1. intermetallic CaNiGa₄ (Pmma), (001) facet, 20.5 Å thick: r2SCAN average distance from each atom to its closest neighbor 2.540 Å, z_max − z_min of the slab's atomic positions 19.10 Å, shortest interatomic distance d_min 2.279 Å
2. intermetallic Hf₂MnRh (P4/mmm), substitutional iron impurity at the manganese site, 1 out of 8: PBEsol average DOS within approximately ±0.4 eV of the Fermi level 0.478 states/eV per atom
3. strontium palladium silicide SrPd₄Si₂ (P4₂/mnm), neutral native palladium interstitial, supercell size: 28 atoms: r2SCAN largest host-atom relaxation distance 0.542 Å
4. intermetallic WRu₂ (C2/c), substitutional hafnium impurity at the tungsten site, 1 out of 16: r2SCAN+SOC average DOS within approximately ±0.4 eV of the Fermi level 0.754 states/eV per atom
5. magnesium tin nitride (I-42d), (110) facet, 3.4 Å thick: TPSS IP 5.3 eV
6. lead zinc telluride PbZnTe₂, free-standing 2D crystal: HSE06 electron affinity χ 3.9 eV
7. BeAg₂SiSe₄ (I-4), substitutional zinc impurity at the silver site (site 1 of 2), 1 out of 10: HSE06 computed widest DOS gap near the Fermi level EF 2.216 eV, computed energy of the lowest unoccupied state relative to the highest occupied state 0.000 eV
8. Mg₃ZnGe₂Si₂O₁₂ (P1): vdW-DF-C09 direction-averaged hole mass mh (harmonic mean) 2.371 m0
9. LaPTe (Pnma), (010) facet, 8.0 Å thick: r2SCAN+D4 electron affinity χ 4.3 eV
10. Hf5MoN6 (P-62m), (10-10) surface, 13.8 Å film: rev-vdW-DF2 average DOS within approximately ±0.2 eV of the Fermi level 0.431 states/eV per atom
11. Sc4Rh2AuCu (R-3m), (10-10) surface, 4.0 Å film: SOGGA average DOS within approximately ±0.2 eV of the Fermi level 0.823 states/eV per atom
12. Al₂NP (Pmc2₁), (110) facet, 15.1 Å thick: r2SCAN+D3(BJ)-ATM surface energy 1.1 J m⁻²
13. Sc₃SnCN (P-3m1), substitutional sulfur impurity at the nitrogen site, 1 out of 6: mBEEF average DOS within approximately ±0.4 eV of the Fermi level 0.353 states/eV per atom
14. Ti7RhAl4C4 (C2/m), close pair: PET-OMat-S (machine-learned potential) defect pairing energy (negative when pairing is favourable) -0.236 eV
15. calcium yttrium sulfide CaYS₂ (P6₃/mmc), substitutional strontium impurity at the calcium site, 1 out of 8: HSE06 substitution energy E_sub 0.0 eV
16. Ca2RuIr3Si4 (P-4m2), Ni substituting for Ru, 1 in 4: HSE06 substitution energy E_sub 0.6 eV